Relaxed structures from a DFT study of Al in place of Hf at the 180° domain wall on (010) in polar orthorhombic (Pca21) HfO2

They can include metastable forms and reference structures, such as a clean host or a free molecule. Learned potentials proposed many of the starting structures, and made any amorphous part.

The defect with the wall at one place (AlHf71O144, charge -1), relaxed in r2SCAN+rVV10:
216
Lattice="5.1112 5.1266 0 -5.1112 5.1266 0 -0.0006 -0.0001 44.4468" pbc="T T T"
O 1.284 3.723 -0.001
O -1.272 3.976 -0.002
O 3.839 3.976 -0.002
O 1.284 8.85 -0.001
Hf 0.054 2.484 1.163
Hf -2.502 5.213 1.163
Hf 2.609 5.213 1.163
Hf 0.054 7.611 1.163
O 1.818 1.859 2.164
O -0.737 5.836 2.164
O 4.374 5.835 2.164
O 1.818 6.986 2.164
O -0.839 3.3 2.772
O -3.394 4.394 2.772
O 1.717 4.394 2.772
O -0.839 8.427 2.772
Hf -2.597 2.718 3.802
Hf 2.514 2.718 3.802
Hf -0.042 4.976 3.801
Hf -0.042 10.102 3.801
O -1.308 1.364 4.748
O -3.863 6.329 4.749
O 1.248 6.329 4.748
O -1.308 6.491 4.749
O 1.252 3.774 5.156
O -1.303 3.919 5.156
O 3.808 3.919 5.156
O 1.252 8.901 5.156
Hf -0.033 2.403 6.096
Hf -2.589 5.289 6.096
Hf 2.522 5.289 6.096
Hf -0.033 7.53 6.096
O 1.818 1.893 7.059
O -0.738 5.798 7.059
O 4.374 5.798 7.059
O 1.818 7.02 7.059
O -0.743 3.233 7.781
O -3.298 4.457 7.781
O 1.813 4.457 7.781
O -0.743 8.36 7.781
Hf -2.6 2.726 8.747
Hf 2.511 2.726 8.747
Hf -0.044 4.964 8.747
Hf -0.044 10.091 8.747
O -1.319 1.352 9.684
O -3.875 6.337 9.684
O 1.236 6.337 9.684
O -1.319 6.479 9.684
O 1.23 3.763 10.092
O -1.325 3.926 10.092
O 3.786 3.926 10.092
O 1.23 8.889 10.092
Hf -0.065 2.411 11.041
Hf -2.62 5.277 11.042
Hf 2.491 5.277 11.042
Hf -0.065 7.538 11.041
O 1.692 1.829 12.066
O -0.863 5.859 12.066
O 4.248 5.858 12.065
O 1.692 6.956 12.066
O -0.777 3.265 12.677
O -3.332 4.423 12.678
O 1.779 4.423 12.678
O -0.777 8.391 12.677
Hf -2.547 2.646 13.681
Hf 2.564 2.646 13.681
Hf 0.008 5.039 13.681
Hf 0.008 10.166 13.681
O -1.323 1.401 14.841
O -3.878 6.281 14.843
O 1.233 6.282 14.843
O -1.322 6.528 14.841
O 1.2 3.614 14.857
O -1.355 4.069 14.859
O 3.757 4.069 14.859
O 1.2 8.74 14.857
Hf -0.14 2.636 16.065
Hf -2.697 5.044 16.066
Hf 2.414 5.045 16.065
Hf -0.14 7.763 16.065
O -1.892 3.277 17.042
O 3.22 3.278 17.042
O 0.665 4.401 17.042
O 0.665 9.527 17.043
O 0.816 1.79 17.61
O -1.739 5.888 17.61
O 3.372 5.888 17.61
O 0.816 6.916 17.61
Hf -0.026 0.145 18.695
Hf -0.025 5.272 18.694
Hf -2.581 7.533 18.695
Hf 2.531 7.531 18.694
O 1.223 3.749 19.613
O -1.332 3.926 19.612
O 3.779 3.928 19.615
O 1.223 8.875 19.615
O -1.319 1.345 20.019
O -3.874 6.331 20.017
O 1.237 6.332 20.018
O -1.319 6.47 20.017
Hf -0.048 2.723 20.991
Hf -2.603 4.953 20.986
Hf 2.504 4.956 20.993
Hf -0.049 7.844 20.992
O -1.912 3.215 21.919
O 3.195 3.214 21.912
O 0.637 4.464 21.915
O 0.651 9.58 21.922
O 0.679 1.877 22.641
O -1.885 5.788 22.646
O 3.226 5.798 22.649
O 0.666 7.014 22.654
Hf -0.023 0.164 23.635
Hf -2.573 7.505 23.639
Hf 2.526 7.526 23.649
Hf -0.037 5.281 23.651
O 1.234 3.762 24.508
O -1.324 3.901 24.538
O 3.801 3.894 24.498
O 1.231 8.907 24.565
O -1.294 1.33 24.957
O -3.856 6.342 24.972
O 1.252 6.345 24.965
O -1.302 6.451 24.974
Hf -0.013 2.697 25.947
Hf 2.523 4.934 25.863
Hf -0.036 7.873 25.946
Hf -2.612 4.955 25.952
O -1.902 3.203 26.804
O 3.152 3.173 26.773
O 0.661 4.441 26.806
O 0.578 9.609 26.907
O 3.209 5.757 27.537
O 0.623 1.802 27.647
O -1.8 5.766 27.579
O 0.739 7.033 27.577
Al 4.852 5.348 28.294
Hf 0.121 5.314 28.536
Hf -2.494 7.469 28.55
Hf 2.654 7.535 28.55
O -1.101 9.053 29.296
O -3.664 3.787 29.447
O 1.414 3.835 29.376
O -1.133 3.882 29.395
O -1.084 1.271 29.763
O 1.426 6.366 29.882
O -1.121 6.46 29.856
O -3.629 6.467 29.999
Hf 0.137 2.719 30.725
Hf -2.462 4.962 30.713
Hf 2.729 4.954 30.703
Hf 0.141 7.919 30.7
O -1.758 3.206 31.692
O -4.314 4.486 31.732
O 0.823 4.463 31.696
O -1.747 8.359 31.672
O 3.337 5.786 32.444
O 0.766 7.053 32.447
O 0.736 1.946 32.51
O -1.798 5.78 32.464
Hf 0.091 5.306 33.347
Hf 0.092 0.187 33.393
Hf -2.467 7.529 33.359
Hf 2.643 7.527 33.364
O -3.735 3.797 34.326
O 1.377 3.803 34.322
O -1.18 3.907 34.315
O -1.186 9.032 34.313
O -1.204 1.348 34.768
O -3.745 6.363 34.778
O 1.353 6.354 34.755
O -1.199 6.479 34.759
Hf 0.089 2.744 35.642
Hf -2.461 4.965 35.645
Hf 2.638 4.965 35.646
Hf 0.086 7.863 35.644
O -1.774 3.244 36.642
O -4.334 4.464 36.639
O 0.777 4.463 36.642
O -1.776 8.37 36.64
O 0.737 1.913 37.373
O -1.813 5.797 37.372
O 3.293 5.794 37.374
O 0.743 7.036 37.369
Hf 0.043 0.172 38.296
Hf 0.044 5.298 38.3
Hf -2.513 7.535 38.297
Hf 2.601 7.535 38.298
O 1.324 3.782 39.272
O -1.232 3.925 39.272
O 3.879 3.924 39.271
O 1.323 8.908 39.27
O -1.246 1.378 39.676
O -3.801 6.328 39.674
O 1.309 6.329 39.675
O -1.246 6.505 39.674
Hf 0.056 2.723 40.595
Hf -2.5 4.981 40.594
Hf 2.611 4.981 40.594
Hf 0.056 7.851 40.594
O -1.657 3.342 41.684
O -4.212 4.362 41.684
O 0.899 4.362 41.684
O -1.657 8.469 41.684
O 0.731 1.844 42.244
O -1.824 5.861 42.243
O 3.287 5.86 42.243
O 0.731 6.971 42.244
Hf 2.474 2.496 43.222
Hf -0.082 5.206 43.222
Hf 5.029 5.206 43.222
Hf 2.474 7.622 43.222
O -1.303 1.514 44.431
O -3.858 6.185 44.429
O 1.253 6.185 44.429
O -1.303 6.64 44.43

The defect with the wall at one place (AlHf71O144, charge -1), relaxed in r2SCAN+rVV10:
216
Lattice="5.1112 5.1266 0 -5.1112 5.1266 0 -0.0006 -0.0001 44.4468" pbc="T T T"
O -1.249 1.513 0.02
O 1.274 3.726 0.004
O -1.281 3.972 0.005
O 3.83 3.972 0.005
O -3.805 6.185 0.021
O 1.306 6.185 0.021
O -1.249 6.64 0.02
O 1.274 8.853 0.004
Hf 0.092 2.491 1.227
Hf -2.463 5.209 1.227
Hf 2.648 5.209 1.228
Hf 0.091 7.618 1.227
O -0.714 0.727 2.205
O 1.842 1.849 2.205
O -0.714 5.853 2.204
O 1.843 6.976 2.204
O -0.865 3.338 2.772
O -3.421 4.365 2.773
O 1.69 4.365 2.773
O -0.865 8.464 2.772
Hf -2.579 2.722 3.857
Hf 2.532 2.721 3.857
Hf -0.024 4.982 3.857
Hf -0.023 10.109 3.858
O -1.272 1.379 4.777
O -3.828 6.326 4.778
O 1.284 6.328 4.774
O -1.272 6.504 4.775
O 1.27 3.784 5.18
O -1.285 3.921 5.181
O 3.825 3.923 5.179
O 1.27 8.909 5.181
Hf 2.554 5.3 6.148
Hf 0 2.409 6.154
Hf -2.553 5.298 6.156
Hf -0.001 7.531 6.154
O 1.867 1.913 7.075
O -0.685 5.789 7.077
O 4.411 5.8 7.085
O 1.863 7.038 7.082
O -0.715 3.239 7.816
O -3.275 4.455 7.811
O 1.836 4.465 7.808
O -0.727 8.376 7.804
Hf -2.575 2.727 8.812
Hf 2.524 2.748 8.802
Hf -0.012 4.972 8.814
Hf -0.026 10.089 8.798
O -1.28 1.346 9.727
O -3.85 6.359 9.661
O 1.276 6.353 9.701
O -1.283 6.491 9.67
O 1.253 3.802 10.137
O -1.301 3.908 10.128
O 3.807 3.911 10.134
O 1.245 8.923 10.12
Hf -2.572 5.319 11.025
Hf -0.013 2.381 11.108
Hf 2.563 5.298 11.116
Hf -0.036 7.556 11.11
O 1.911 1.954 11.936
O -0.71 5.811 11.968
O 1.853 7.05 11.967
O -0.626 0.644 12.069
O -0.788 3.22 12.74
O -3.259 4.496 12.7
O 1.751 4.487 12.742
O -0.672 8.452 12.809
Al 0.211 10.031 13.456
Hf -2.702 2.718 13.713
Hf 2.445 2.783 13.713
Hf -0.169 4.939 13.698
O 1.052 1.2 14.459
O -1.462 6.418 14.538
O 1.084 6.371 14.558
O 3.616 6.466 14.61
O 1.035 8.981 14.926
O 1.073 3.793 15.019
O -1.475 3.887 15.044
O 3.581 3.786 15.161
Hf -0.189 2.334 15.863
Hf -2.778 5.299 15.866
Hf 2.414 5.291 15.875
Hf -0.185 7.534 15.888
O 1.699 1.894 16.833
O -0.871 5.79 16.858
O 4.266 5.767 16.895
O 1.709 7.046 16.855
O -0.814 3.201 17.609
O -3.385 4.467 17.606
O 1.75 4.473 17.627
O -0.785 8.307 17.672
Hf -2.691 2.727 18.526
Hf 2.418 2.724 18.522
Hf -0.139 4.947 18.509
Hf -0.141 10.066 18.556
O 1.138 1.221 19.475
O 1.132 6.346 19.477
O -1.425 6.45 19.485
O 3.686 6.456 19.489
O 1.151 3.775 19.921
O -1.402 3.899 19.917
O 3.697 3.89 19.94
O 1.156 8.905 19.931
Hf -0.135 2.39 20.806
Hf -2.687 5.287 20.808
Hf 2.413 5.288 20.807
Hf -0.137 7.508 20.805
O 1.728 1.883 21.802
O -0.826 5.789 21.805
O 4.286 5.789 21.801
O 1.726 7.009 21.805
O -0.792 3.217 22.531
O -3.341 4.459 22.537
O 1.765 4.456 22.534
O -0.785 8.34 22.536
Hf -2.65 2.718 23.46
Hf 2.464 2.718 23.459
Hf -0.093 4.955 23.462
Hf -0.092 10.082 23.458
O 1.183 1.203 24.433
O 1.183 6.329 24.434
O -1.372 6.471 24.434
O 3.739 6.471 24.432
O 1.197 3.749 24.837
O -1.358 3.924 24.837
O 3.752 3.925 24.836
O 1.197 8.875 24.838
Hf -0.104 2.402 25.756
Hf -2.66 5.272 25.756
Hf 2.452 5.272 25.756
Hf -0.105 7.53 25.757
O 1.61 1.786 26.845
O -0.946 5.89 26.845
O 4.165 5.89 26.844
O 1.61 6.912 26.845
O -0.779 3.282 27.407
O -3.336 4.394 27.406
O 1.775 4.394 27.406
O -0.78 8.409 27.407
Hf -2.524 2.632 28.384
Hf 2.587 2.632 28.384
Hf 0.033 5.047 28.384
Hf 0.032 10.173 28.385
O -1.333 1.403 29.608
O 1.253 3.613 29.593
O -1.303 4.068 29.591
O 3.808 4.068 29.591
O -3.889 6.278 29.607
O 1.222 6.278 29.607
O -1.334 6.529 29.608
O 1.253 8.74 29.593
Hf -0.104 2.643 30.772
Hf -2.658 5.04 30.772
Hf 2.453 5.04 30.772
Hf -0.104 7.769 30.772
O -1.868 3.268 31.773
O 3.244 3.268 31.774
O 0.687 4.417 31.773
O 0.687 9.544 31.773
O 0.789 1.826 32.381
O -1.767 5.859 32.381
O 3.344 5.859 32.381
O 0.789 6.953 32.381
Hf -0.008 0.151 33.41
Hf -0.008 5.277 33.41
Hf -2.564 7.535 33.411
Hf 2.547 7.535 33.41
O 1.258 3.763 34.358
O -1.298 3.924 34.358
O 3.813 3.924 34.358
O 1.258 8.889 34.358
O -1.302 1.353 34.765
O -3.858 6.335 34.765
O 1.253 6.335 34.765
O -1.302 6.479 34.765
Hf -0.017 2.724 35.705
Hf -2.572 4.964 35.705
Hf 2.539 4.964 35.705
Hf -0.017 7.85 35.705
O -1.867 3.234 36.668
O -4.423 4.455 36.668
O 0.688 4.455 36.668
O -1.868 8.36 36.668
O 0.693 1.894 37.39
O -1.863 5.796 37.39
O 3.249 5.796 37.39
O 0.693 7.02 37.39
Hf -0.005 0.163 38.356
Hf -0.005 5.29 38.356
Hf -2.561 7.528 38.356
Hf 2.55 7.528 38.356
O 1.269 3.775 39.293
O -1.286 3.917 39.293
O 3.825 3.917 39.293
O 1.27 8.901 39.293
O -1.28 1.364 39.701
O -3.836 6.327 39.701
O 1.275 6.327 39.701
O -1.28 6.491 39.701
Hf 0.015 2.716 40.65
Hf -2.54 4.977 40.651
Hf 2.571 4.977 40.651
Hf 0.015 7.843 40.65
O -1.742 3.298 41.675
O -4.298 4.395 41.675
O 0.813 4.395 41.675
O -1.742 8.425 41.675
O 0.728 1.863 42.286
O -1.829 5.831 42.287
O 3.283 5.831 42.287
O 0.728 6.989 42.286
Hf -0.057 0.088 43.29
Hf -0.057 5.215 43.29
Hf -2.614 7.608 43.29
Hf 2.498 7.608 43.29

The defect with the wall at one place (AlHf71O144, charge -1), relaxed in r2SCAN+rVV10:
216
Lattice="5.1112 5.1266 0 -5.1112 5.1266 0 -0.0006 -0.0001 44.4468" pbc="T T T"
O 1.267 3.724 -0.004
O 1.268 8.851 -0.004
Hf 0.056 2.486 1.185
Hf -2.501 5.208 1.185
Hf 2.611 5.208 1.185
Hf 0.056 7.612 1.185
O 1.813 1.851 2.176
O -0.742 5.84 2.175
O 4.369 5.84 2.175
O 1.813 6.978 2.176
O -0.869 3.312 2.766
O -3.424 4.379 2.766
O 1.687 4.379 2.766
O -0.869 8.438 2.766
Hf -2.61 2.716 3.82
Hf 2.501 2.716 3.82
Hf -0.055 4.974 3.819
Hf -0.055 10.101 3.819
O -1.315 1.365 4.755
O -3.871 6.324 4.755
O 1.24 6.324 4.755
O -1.315 6.492 4.755
O 1.236 3.773 5.16
O -1.319 3.917 5.16
O 3.792 3.917 5.16
O 1.236 8.899 5.16
Hf -0.045 2.401 6.115
Hf -2.6 5.288 6.115
Hf 2.511 5.288 6.115
Hf -0.045 7.528 6.115
O 1.807 1.894 7.065
O -0.749 5.795 7.065
O 4.363 5.794 7.065
O 1.807 7.02 7.065
O -0.765 3.235 7.786
O -3.32 4.453 7.786
O 1.791 4.453 7.786
O -0.765 8.361 7.786
Hf -2.619 2.724 8.767
Hf 2.492 2.724 8.767
Hf -0.064 4.963 8.766
Hf -0.064 10.089 8.766
O -1.335 1.352 9.689
O -3.89 6.334 9.69
O 1.221 6.335 9.689
O -1.334 6.478 9.689
O 1.207 3.763 10.098
O -1.349 3.923 10.098
O 3.763 3.923 10.099
O 1.207 8.89 10.099
Hf -0.083 2.41 11.061
Hf -2.639 5.275 11.062
Hf 2.472 5.276 11.061
Hf -0.083 7.536 11.061
O 1.685 1.837 12.065
O -0.87 5.848 12.064
O 4.241 5.848 12.064
O 1.685 6.963 12.065
O -0.807 3.263 12.685
O -3.361 4.422 12.687
O 1.751 4.422 12.687
O -0.806 8.389 12.687
Hf -2.58 2.648 13.702
Hf 2.533 2.649 13.702
Hf -0.024 5.033 13.701
Hf -0.026 10.161 13.702
O -1.332 1.409 14.834
O -3.889 6.271 14.837
O 1.222 6.273 14.838
O -1.333 6.533 14.835
O 1.158 3.608 14.869
O -1.396 4.071 14.871
O 3.715 4.074 14.873
O 1.158 8.735 14.872
Hf -0.171 2.627 16.093
Hf -2.727 5.052 16.089
Hf 2.38 5.052 16.097
Hf -0.17 7.748 16.093
O -1.896 3.301 17.067
O 3.211 3.297 17.059
O 0.653 4.379 17.062
O 0.669 9.491 17.076
O 0.864 1.749 17.58
O -1.697 5.918 17.582
O 3.414 5.925 17.585
O 0.855 6.884 17.59
Hf -0.024 0.149 18.703
Hf -0.038 5.263 18.718
Hf -2.574 7.522 18.706
Hf 2.524 7.544 18.716
O 1.211 3.726 19.602
O -1.349 3.937 19.633
O 3.778 3.93 19.593
O 1.21 8.873 19.661
O -1.314 1.347 20.007
O -3.875 6.326 20.024
O 1.233 6.327 20.014
O -1.32 6.468 20.024
Hf -0.031 2.689 21.031
Hf 2.502 4.941 20.951
Hf -2.634 4.959 21.04
Hf -0.057 7.864 21.032
O -1.904 3.209 21.893
O 3.146 3.179 21.86
O 0.657 4.433 21.893
O 0.577 9.599 21.996
O -1.789 5.777 22.645
O 3.226 5.766 22.605
O 0.752 7.02 22.644
O 0.634 1.792 22.717
Al 4.855 5.345 23.378
Hf 0.115 5.312 23.618
Hf -2.499 7.47 23.632
Hf 2.65 7.534 23.633
O -1.106 9.054 24.379
O -3.67 3.783 24.529
O 1.408 3.832 24.459
O -1.139 3.883 24.477
O -1.09 1.272 24.842
O -1.128 6.46 24.935
O 1.42 6.363 24.96
O -3.638 6.461 25.074
Hf 0.132 2.717 25.81
Hf -2.468 4.961 25.797
Hf 2.725 4.953 25.787
Hf 0.135 7.917 25.784
O -1.763 3.204 26.772
O -4.32 4.485 26.813
O 0.818 4.463 26.776
O -1.753 8.357 26.751
O -1.799 5.779 27.545
O 3.336 5.785 27.524
O 0.765 7.051 27.528
O 0.737 1.944 27.59
Hf 0.091 5.306 28.431
Hf -2.467 7.527 28.444
Hf 2.643 7.525 28.448
Hf 0.092 0.187 28.477
O -3.736 3.797 29.405
O 1.376 3.803 29.401
O -1.181 3.905 29.394
O -1.187 9.03 29.391
O 1.354 6.355 29.836
O -1.198 6.475 29.841
O -1.203 1.344 29.85
O -3.744 6.364 29.859
Hf 0.088 2.745 30.725
Hf -2.462 4.963 30.727
Hf 2.637 4.963 30.729
Hf 0.085 7.864 30.727
O -1.787 3.235 31.713
O -4.347 4.471 31.71
O 0.764 4.471 31.713
O -1.789 8.362 31.711
O 0.738 1.918 32.459
O -1.812 5.791 32.458
O 3.294 5.788 32.46
O 0.744 7.041 32.455
Hf 0.057 0.177 33.381
Hf 0.058 5.304 33.386
Hf -2.499 7.528 33.383
Hf 2.615 7.528 33.384
O -3.774 3.795 34.326
O 1.337 3.795 34.327
O -1.218 3.91 34.328
O 3.892 3.91 34.327
O -1.23 1.349 34.768
O -3.786 6.355 34.766
O 1.325 6.356 34.767
O -1.23 6.476 34.766
Hf 0.054 2.739 35.664
Hf -2.502 4.965 35.664
Hf 2.61 4.965 35.664
Hf 0.054 7.866 35.664
O -1.812 3.239 36.645
O -4.367 4.465 36.645
O 0.744 4.465 36.645
O -1.812 8.366 36.645
O 0.719 1.907 37.377
O -1.837 5.796 37.377
O 3.274 5.795 37.377
O 0.718 7.034 37.377
Hf 0.023 0.17 38.318
Hf 0.023 5.296 38.317
Hf -2.532 7.533 38.317
Hf 2.579 7.533 38.317
O 1.3 3.781 39.274
O -1.256 3.921 39.274
O 3.855 3.921 39.274
O 1.299 8.907 39.274
O -1.262 1.371 39.681
O -3.817 6.331 39.681
O 1.294 6.331 39.681
O -1.262 6.498 39.681
Hf 0.035 2.722 40.612
Hf -2.521 4.979 40.611
Hf 2.59 4.979 40.611
Hf 0.035 7.848 40.612
O -1.704 3.319 41.671
O -4.26 4.381 41.671
O 0.852 4.381 41.671
O -1.704 8.446 41.671
O 0.718 1.855 42.259
O -1.837 5.845 42.258
O 3.274 5.845 42.258
O 0.718 6.982 42.259
Hf -0.082 0.083 43.245
Hf 2.475 2.488 43.246
Hf -0.082 5.209 43.246
Hf 2.475 7.615 43.246
O -1.292 1.511 44.441
O -1.289 3.972 44.441
O 3.822 3.972 44.441
O -3.847 6.185 44.44
O 1.264 6.185 44.44
O -1.292 6.637 44.441

The defect with the wall at one place (AlHf71O144, charge -1), relaxed in r2SCAN+rVV10:
216
Lattice="5.1112 5.1266 0 -5.1112 5.1266 0 -0.0006 -0.0001 44.4468" pbc="T T T"
O -1.282 1.51 -0.003
O -3.838 6.184 -0.002
O 1.273 6.184 -0.002
O -1.282 6.637 -0.003
Hf 0.067 2.485 1.191
Hf -2.488 5.21 1.192
Hf 2.623 5.21 1.192
Hf 0.067 7.611 1.191
O 1.829 1.856 2.175
O -0.726 5.839 2.176
O 4.385 5.839 2.176
O 1.829 6.983 2.175
O -0.853 3.317 2.766
O -3.408 4.378 2.766
O 1.703 4.378 2.766
O -0.853 8.444 2.766
Hf -2.587 2.718 3.824
Hf 2.524 2.718 3.824
Hf -0.031 4.977 3.824
Hf -0.031 10.103 3.824
O -1.285 1.369 4.751
O -3.84 6.326 4.751
O 1.271 6.326 4.751
O -1.285 6.495 4.751
O 1.264 3.779 5.16
O -1.291 3.916 5.16
O 3.82 3.916 5.16
O 1.264 8.906 5.16
Hf -0.009 2.401 6.115
Hf -2.564 5.294 6.115
Hf 2.547 5.294 6.115
Hf -0.009 7.527 6.115
O 1.858 1.906 7.053
O -0.698 5.789 7.053
O 4.413 5.789 7.053
O 1.858 7.032 7.053
O -0.716 3.236 7.786
O -3.272 4.459 7.786
O 1.84 4.459 7.786
O -0.716 8.362 7.786
Hf -2.576 2.733 8.767
Hf 2.535 2.733 8.767
Hf -0.02 4.962 8.768
Hf -0.02 10.088 8.767
O -1.286 1.346 9.663
O -3.842 6.348 9.663
O 1.269 6.349 9.663
O -1.287 6.473 9.662
O 1.256 3.789 10.101
O -1.299 3.904 10.101
O 3.812 3.905 10.101
O 1.257 8.916 10.102
Hf -0.014 2.396 11.046
Hf -2.57 5.298 11.046
Hf 2.541 5.298 11.046
Hf -0.015 7.523 11.046
O 1.856 1.908 11.975
O -0.699 5.786 11.973
O 4.411 5.787 11.976
O 1.856 7.034 11.976
O -0.712 3.235 12.711
O -3.265 4.46 12.712
O 1.844 4.459 12.71
O -0.711 8.361 12.712
Hf -2.571 2.728 13.699
Hf 2.539 2.729 13.699
Hf -0.018 4.964 13.696
Hf -0.018 10.093 13.7
O -1.277 1.356 14.604
O -3.837 6.34 14.6
O 1.276 6.339 14.597
O -1.282 6.476 14.597
O 1.252 3.775 15.012
O -1.3 3.918 15.022
O 3.809 3.921 15.018
O 1.255 8.9 15.016
Hf -0.022 2.419 15.993
Hf -2.579 5.285 15.988
Hf 2.526 5.285 15.99
Hf -0.02 7.53 15.986
O 1.781 1.855 16.951
O -0.782 5.829 16.957
O 4.317 5.848 16.968
O 1.779 6.985 16.964
O -0.736 3.259 17.628
O -3.303 4.399 17.602
O 1.804 4.412 17.595
O -0.734 8.402 17.593
Hf -2.524 2.682 18.641
Hf 2.586 2.68 18.625
Hf 0.026 5.039 18.641
Hf 0.041 10.15 18.596
O -3.741 6.237 19.604
O -1.221 1.456 19.744
O 1.375 6.248 19.66
O -1.171 6.619 19.66
O 1.228 3.636 19.841
O -1.351 4.115 19.836
O 3.791 4.108 19.797
O 1.234 8.762 19.891
Hf -0.108 2.603 21.034
Hf -2.769 5.106 21.087
Hf 2.498 5.14 21.051
Hf -0.128 7.726 21.054
O 3.429 3.472 22.032
O 1.303 1.589 22.098
O -1.616 3.51 22.131
O 0.981 4.169 22.161
O 1.251 6.681 22.24
O -1.319 6.129 22.265
O 0.861 9.356 22.268
O 3.854 6.078 22.41
Hf -0.023 5.199 23.504
Al 5.044 5.179 23.496
Hf -2.601 7.578 23.46
Hf 2.572 7.555 23.543
O 3.945 4.067 24.481
O 1.322 3.629 24.611
O -1.253 4.003 24.582
O -4.055 6.17 24.625
O 1.379 8.698 24.682
O 1.137 6.226 24.811
O -1.445 6.538 24.832
O 3.65 6.556 24.958
Hf -0.065 2.679 25.834
Hf -2.673 4.992 25.807
Hf 2.543 4.972 25.82
Hf -0.06 7.826 25.813
O 0.717 4.418 26.833
O -1.846 8.396 26.804
O 0.668 9.561 26.835
O -1.826 3.303 26.87
O 0.769 1.835 27.453
O -1.835 5.827 27.487
O 3.264 5.812 27.53
O 0.725 7.002 27.491
Hf -0.022 5.283 28.442
Hf -0.02 0.162 28.48
Hf -2.561 7.527 28.455
Hf 2.537 7.531 28.463
O 1.262 3.77 29.415
O -1.291 3.921 29.435
O 3.819 3.909 29.417
O 1.261 8.907 29.421
O 1.241 6.339 29.843
O -3.863 6.351 29.834
O -1.313 6.48 29.842
O -1.305 1.354 29.852
Hf -2.574 4.966 30.75
Hf 2.533 4.962 30.745
Hf -0.019 7.852 30.749
Hf -0.018 2.738 30.751
O -1.884 3.236 31.732
O -4.442 4.464 31.723
O 0.677 4.463 31.73
O -1.884 8.359 31.726
O 0.669 1.906 32.465
O -1.886 5.789 32.465
O 3.219 5.786 32.464
O 0.665 7.035 32.468
Hf -0.019 0.172 33.4
Hf -0.017 5.299 33.404
Hf -2.572 7.523 33.401
Hf 2.538 7.521 33.403
O 1.265 3.79 34.338
O -1.29 3.905 34.339
O 3.821 3.905 34.337
O 1.265 8.917 34.336
O -1.298 1.344 34.776
O -3.854 6.349 34.776
O 1.257 6.349 34.779
O -1.298 6.472 34.777
Hf -0.011 2.733 35.68
Hf -2.567 4.961 35.68
Hf 2.545 4.961 35.681
Hf -0.011 7.86 35.68
O -1.873 3.233 36.652
O -4.428 4.461 36.652
O 0.683 4.46 36.653
O -1.873 8.36 36.652
O 0.672 1.904 37.386
O -1.884 5.789 37.386
O 3.227 5.789 37.386
O 0.671 7.031 37.386
Hf -0.017 0.167 38.332
Hf -0.017 5.293 38.332
Hf -2.572 7.527 38.332
Hf 2.539 7.527 38.332
O 1.263 3.779 39.278
O -1.292 3.915 39.278
O 3.819 3.915 39.278
O 1.263 8.906 39.278
O -1.294 1.366 39.689
O -3.849 6.328 39.689
O 1.262 6.328 39.689
O -1.294 6.492 39.689
Hf 0.005 2.718 40.622
Hf -2.55 4.976 40.623
Hf 2.561 4.976 40.623
Hf 0.005 7.844 40.622
O -1.742 3.307 41.665
O -4.297 4.387 41.665
O 0.814 4.386 41.665
O -1.742 8.433 41.665
O 0.705 1.86 42.268
O -1.851 5.833 42.268
O 3.26 5.833 42.268
O 0.705 6.987 42.267
Hf -0.083 0.085 43.258
Hf 2.472 2.482 43.258
Hf -0.083 5.212 43.258
Hf 2.472 7.609 43.258
O 1.264 3.727 44.44
O -1.291 3.967 44.441
O 3.82 3.967 44.441
O 1.264 8.854 44.44
